Computed values

C [Fd-3m], interstitial B, charge +1, no free-carrier scattering | r2SCAN + T-matrix and Boltzmann transport (remark: this method missed its lab check on dopants that give free carriers) | critical defect density nc for a 10% loss of lattice thermal conductivity (LTC) at 300 K 1.3e+18 per cm³ | critical defect density nc for a 50% loss of lattice thermal conductivity (LTC) at 300 K 1.8e+19 per cm³
zinc blende aluminium arsenide [#216], Ga substitutional on Al, neutral charge state | r2SCAN + T-matrix and Boltzmann transport (remark: this method missed its lab check) | critical defect density nc for a 10% loss of lattice thermal conductivity (LTC) at 300 K 1.1e+19 per cm³ | critical defect density nc for a 50% loss of lattice thermal conductivity (LTC) at 300 K 1.6e+20 per cm³
wurtzite AlN [P63mc], Fe on Al's site, charge +1, 4 unpaired electrons, no free-carrier scattering, averaged over directions | HSE06 (partly with r2SCAN force constants) + T-matrix and Boltzmann transport (remark: the same calculation in r2SCAN missed its lab check on dopants that give free carriers; the defect's scattering is probably a little low; leaves out scattering by the defect's spin or reorientation) | critical defect density nc for a 10% loss of lattice thermal conductivity (LTC) at 300 K 6e+18 per cm³ | critical defect density nc for a 50% loss of lattice thermal conductivity (LTC) at 300 K 8.6e+19 per cm³
zinc blende indium monoarsenide, P substitutional on In, charge state +2, free-carrier scattering neglected | PBEsol (partly with r2SCAN force constants) + T-matrix and Boltzmann transport (remark: the same calculation in r2SCAN missed its lab check on dopants that give free carriers; the defect's scattering is probably a little low; the host's gap nearly or wholly closes in this functional) | critical defect density nc for a 10% loss of lattice thermal conductivity (LTC) at 300 K 1.5e+19 per cm³ | critical defect density nc for a 50% loss of lattice thermal conductivity (LTC) at 300 K 3.3e+20 per cm³
zinc-blende BP [F-43m], N on P's site, neutral | HSE06 (partly with r2SCAN force constants) + T-matrix and Boltzmann transport (remark: the same calculation in r2SCAN missed its lab check) | critical defect density nc for a 10% loss of lattice thermal conductivity (LTC) at 300 K 2.6e+19 per cm³ | critical defect density nc for a 50% loss of lattice thermal conductivity (LTC) at 300 K 4.4e+20 per cm³
3C-carborundum, Au substitutional on Si, uncharged, 3 unpaired e⁻ | HSE06 (partly with r2SCAN force constants) + T-matrix and Boltzmann transport (remark: the same calculation in r2SCAN missed its lab check; leaves out scattering by the defect's spin or reorientation; from a small supercell, whose images affect the defect strongly) | critical defect density nc for a 10% loss of lattice thermal conductivity (LTC) at 300 K 2.4e+18 per cm³ | critical defect density nc for a 50% loss of lattice thermal conductivity (LTC) at 300 K 3.9e+19 per cm³
β-trisilicon tetranitride, As substitutional on N, N Wyckoff site 6h, +2 charge state, As displaced into a vacancy-interstitial-like configuration, without phonon-carrier scattering, isotropic average | PBEsol (partly with r2SCAN force constants) + T-matrix and Boltzmann transport (remark: the same calculation in r2SCAN missed its lab check on dopants that give free carriers; the defect's scattering is probably a little low; this method makes the pure crystal's conductivity far too high; a defect's relative effect may be much too large) | critical defect density nc for a 10% loss of lattice thermal conductivity (LTC) at 300 K 1.8e+18 per cm³ | critical defect density nc for a 50% loss of lattice thermal conductivity (LTC) at 300 K 2.9e+19 per cm³
bixbyite diindium trioxide, vacancy on the O sublattice, charge state +2, free-carrier scattering neglected | HSE06 (partly with r2SCAN force constants) + T-matrix and Boltzmann transport (remark: the same calculation in r2SCAN missed its lab check on dopants that give free carriers; the defect's scattering is probably a little low; the change in the bonds probably reaches beyond the atoms calculated; a lower structure may have been missed; this charge state may not be the stable one) | critical defect density nc for a 10% loss of lattice thermal conductivity (LTC) at 300 K 7.3e+19 per cm³
diamond cubic elemental silicon [#227], Ni interstitial, neutral charge state | HSE06 (partly with r2SCAN force constants) + T-matrix and Boltzmann transport (remark: the same calculation in r2SCAN missed its lab check; rough, as an atom is too loosely held to be harmonic) | critical defect density nc for a 10% loss of lattice thermal conductivity (LTC) at 300 K 5.3e+18 per cm³ | critical defect density nc for a 50% loss of lattice thermal conductivity (LTC) at 300 K 8.3e+19 per cm³
IGZO [#160], As substitutional on In, direction-averaged, ordered cell, neutral charge state | HSE06 (partly with r2SCAN force constants) + T-matrix and Boltzmann transport (remark: the same calculation in r2SCAN missed its lab check; the real, disordered material conducts heat much less well) | critical defect density nc for a 10% loss of lattice thermal conductivity (LTC) at 300 K 4.9e+19 per cm³
hexagonal gallium mononitride, Co substitutional on Ga, q = -1, 3 unpaired e⁻, directional avg., excl. free-carrier scattering | PBEsol (partly with r2SCAN force constants) + T-matrix and Boltzmann transport (remark: the same calculation in r2SCAN missed its lab check on dopants that give free carriers; the defect's scattering is probably a little low; leaves out scattering by the defect's spin or reorientation) | critical defect density nc for a 10% loss of lattice thermal conductivity (LTC) at 300 K 2.9e+19 per cm³ | critical defect density nc for a 50% loss of lattice thermal conductivity (LTC) at 300 K 4.6e+20 per cm³
aluminium antimonide [#216], B substitutional on Sb, charge state -2, free-carrier scattering neglected | PBEsol (partly with r2SCAN force constants) + T-matrix and Boltzmann transport (remark: the same calculation in r2SCAN missed its lab check on dopants that give free carriers; the defect's scattering is probably a little low) | critical defect density nc for a 10% loss of lattice thermal conductivity (LTC) at 300 K 7.6e+18 per cm³ | critical defect density nc for a 50% loss of lattice thermal conductivity (LTC) at 300 K 1.2e+20 per cm³
alpha-aluminum(III) oxide [#167], vacancy on the O sublattice, defect charge q = 0, orientation-averaged | PBEsol (partly with r2SCAN force constants) + T-matrix and Boltzmann transport (remark: the same calculation in r2SCAN missed its lab check; a lower structure may have been missed; this charge state may not be the stable one) | critical defect density nc for a 10% loss of lattice thermal conductivity (LTC) at 300 K 9.6e+19 per cm³
alpha-gallium sesquioxide [#167], Mg substitutional on Ga, charge state -1, free-carrier scattering neglected, directionally averaged | HSE06 (partly with r2SCAN force constants) + T-matrix and Boltzmann transport (remark: the same calculation in r2SCAN missed its lab check on dopants that give free carriers; the defect's scattering is probably a little low) | critical defect density nc for a 10% loss of lattice thermal conductivity (LTC) at 300 K 4.2e+20 per cm³
diamond-cubic germanium [#227], C on a lattice site, neutral charge state | r2SCAN + T-matrix and Boltzmann transport (remark: this method missed its lab check) | critical defect density nc for a 10% loss of lattice thermal conductivity (LTC) at 300 K 3.1e+19 per cm³ | critical defect density nc for a 50% loss of lattice thermal conductivity (LTC) at 300 K 6.4e+20 per cm³
ZB gallium monoarsenide, C substitutional on As, charge state -1, free-carrier scattering neglected | HSE06 (partly with r2SCAN force constants) + T-matrix and Boltzmann transport (remark: the same calculation in r2SCAN missed its lab check on dopants that give free carriers; the defect's scattering is probably a little low) | critical defect density nc for a 10% loss of lattice thermal conductivity (LTC) at 300 K 2e+19 per cm³ | critical defect density nc for a 50% loss of lattice thermal conductivity (LTC) at 300 K 3.8e+20 per cm³
B1 magnesium monoxide, Pt substitutional on Mg, uncharged, 2 unpaired e⁻ | PBEsol (partly with r2SCAN force constants) + T-matrix and Boltzmann transport (remark: the same calculation in r2SCAN missed its lab check; leaves out scattering by the defect's spin or reorientation) | critical defect density nc for a 10% loss of lattice thermal conductivity (LTC) at 300 K 1.7e+19 per cm³ | critical defect density nc for a 50% loss of lattice thermal conductivity (LTC) at 300 K 2.9e+20 per cm³
zinc blende indium monophosphide [#216], Au substitutional on In, charge state -2, free-carrier scattering neglected | HSE06 (partly with r2SCAN force constants) + T-matrix and Boltzmann transport (remark: the same calculation in r2SCAN missed its lab check on dopants that give free carriers; the defect's scattering is probably a little low) | critical defect density nc for a 10% loss of lattice thermal conductivity (LTC) at 300 K 8.7e+17 per cm³ | critical defect density nc for a 50% loss of lattice thermal conductivity (LTC) at 300 K 3e+19 per cm³
cubic aluminum monophosphide, F substitutional on P, neutral, F relaxed off-center, resembling a vacancy-interstitial pair | PBEsol (partly with r2SCAN force constants) + T-matrix and Boltzmann transport (remark: the same calculation in r2SCAN missed its lab check) | critical defect density nc for a 10% loss of lattice thermal conductivity (LTC) at 300 K 3.9e+18 per cm³ | critical defect density nc for a 50% loss of lattice thermal conductivity (LTC) at 300 K 6.3e+19 per cm³
zinc-blende GaP [F-43m], interstitial H, charge -1, no free-carrier scattering | HSE06 (partly with r2SCAN force constants) + T-matrix and Boltzmann transport (remark: the same calculation in r2SCAN missed its lab check on dopants that give free carriers; the defect's scattering is probably a little low; may not be converged in the phonon mesh) | critical defect density nc for a 10% loss of lattice thermal conductivity (LTC) at 300 K 1.1e+18 per cm³ | critical defect density nc for a 50% loss of lattice thermal conductivity (LTC) at 300 K 3.6e+19 per cm³
monoclinic ZrO2 [P21/c], F on O's site, threefold O site, charge +1, no free-carrier scattering, averaged over directions | r2SCAN + T-matrix and Boltzmann transport (remark: this method missed its lab check on dopants that give free carriers; the defect's scattering is probably a little low; the host's anharmonic force constants fit less well than usual) | critical defect density nc for a 10% loss of lattice thermal conductivity (LTC) at 300 K 3.6e+20 per cm³
monoclinic HfO2 [P21/c], interstitial H, charge -1, no free-carrier scattering, averaged over directions | r2SCAN + T-matrix and Boltzmann transport (remark: this method missed its lab check on dopants that give free carriers; the defect's scattering is probably a little low; the host's anharmonic force constants fit less well than usual) | critical defect density nc for a 10% loss of lattice thermal conductivity (LTC) at 300 K 8e+19 per cm³
zinc-blende GeSi [F-43m], Cr on Ge's site, ordered model, neutral, 2 unpaired electrons | r2SCAN + T-matrix and Boltzmann transport (remark: this method missed its lab check; leaves out scattering by the defect's spin or reorientation; the real, disordered material conducts heat much less well) | critical defect density nc for a 10% loss of lattice thermal conductivity (LTC) at 300 K 5.2e+18 per cm³ | critical defect density nc for a 50% loss of lattice thermal conductivity (LTC) at 300 K 7e+19 per cm³
wurtzite beryllium monoxide, H interstitial, charge state +1, free-carrier scattering neglected, directionally averaged | PBEsol (partly with r2SCAN force constants) + T-matrix and Boltzmann transport (remark: the same calculation in r2SCAN missed its lab check on dopants that give free carriers; the defect's scattering is probably a little low; rough, as an atom is too loosely held to be harmonic) | critical defect density nc for a 10% loss of lattice thermal conductivity (LTC) at 300 K 5.5e+18 per cm³ | critical defect density nc for a 50% loss of lattice thermal conductivity (LTC) at 300 K 8.6e+19 per cm³